Simulation summary

According to DFT (r2SCAN), ML SnTe (structure type: SnS) (ε$_{xx}$ = ε$_{yy}$ = +2%, geometry optimized from a polar structure) (remark: not checked against measurements) has a lattice constant along the armchair direction of 4.783 Å, a zigzag-direction cell parameter of 4.595 Å, a vertical centre-to-centre distance between the highest and lowest atoms of 2.93 Å, a cation off-centering along the armchair direction of 0.376 Å, an in-plane polarization P_2D of 295 pC/m and an effective charge from the dipole moment per metal atom divided by its polar displacement of 5.4 e.

At the r2SCAN+rVV10 level, ML GeSe (structure type: SnS) (armchair strain: +4%, zigzag axis: fixed, ions relaxed, initial structure: polar) (remark: not checked against measurements) shows a lattice constant along the armchair direction of 4.800 Å, a zigzag-direction cell parameter of 3.772 Å, a vertical centre-to-centre distance between the highest and lowest atoms of 2.60 Å, a cation off-centering along the armchair direction of 0.672 Å, an in-plane polarization P_2D of 509 pC/m and an effective charge from the dipole moment per metal atom divided by its polar displacement of 4.3 e.